{"compound": "gamma-Si3N4", "space_group": "Fd-3m", "lab value": "band gap 4.8 eV (c (cubic))", "method": "sX-LDA", "calculated largest energy gap near the Fermi level [eV]": 4.381, "calculated gap between the highest occupied and lowest unoccupied levels [eV]": 4.381}
{"compound": "tetragonal Ag2TeI4", "space_group": "#87", "system": "As-for-Te substitution (As_Te), on 1 of 4 sublattice sites", "method": "GGA-PBEsol", "remark": "doubtful", "calculated largest energy gap near the Fermi level [eV]": 0.858}
{"compound": "karrooite (MgTi2O5)", "space_group": "#63", "system": "Zn-for-Ti substitution (Zn_Ti), on 1 of 12 sublattice sites", "lab value": "undoped MgTi2O5 (Cmcm): band gap 3.6 eV (298 K)", "method": "DSH", "remark": "doubtful", "calculated largest energy gap near the Fermi level [eV]": 2.399}
{"compound": "trigonal W2Mo2S5Te3", "space_group": "#156", "method": "HSE06", "calculated largest energy gap near the Fermi level [eV]": 0.463, "calculated gap between the highest occupied and lowest unoccupied levels [eV]": 0.463}
{"compound": "Ba2Ca2PBiO", "space_group": "I4mm", "system": "Sr substituting for Ba (6-fold site), 1 in 10", "method": "optB88-vdW", "calculated largest energy gap near the Fermi level [eV]": 0.382, "calculated gap between the highest occupied and lowest unoccupied levels [eV]": 0.382}
{"compound": "BiInO3", "space_group": "R3c", "system": "Ge substituting for Bi, 1 in 8", "method": "r²SCAN", "calculated largest energy gap near the Fermi level [eV]": 1.786, "calculated gap between the highest occupied and lowest unoccupied levels [eV]": 1.207}
{"compound": "monoclinic CdI3", "space_group": "#5", "method": "GGA-PBEsol", "calculated largest energy gap near the Fermi level [eV]": 1.907, "calculated gap between the highest occupied and lowest unoccupied levels [eV]": 1.907}
{"compound": "Sr2AuBiO6", "space_group": "C2/m", "method": "r²SCAN", "calculated largest energy gap near the Fermi level [eV]": 1.879, "calculated gap between the highest occupied and lowest unoccupied levels [eV]": 1.879}